DFT results

TM predicts that a (010) slab of ordered Mg<sub>0.5</sub>Hg<sub>0.5</sub>S in Pna2<sub>1</sub> (4.1 Å film) has an ionization potential of 6.19 eV.
HSE12s gives a (11-20) slab of K<sub>4</sub>MgCdSn<sub>2</sub> in P-6m2 (7.8 Å film) an ionization potential of 2.74 eV.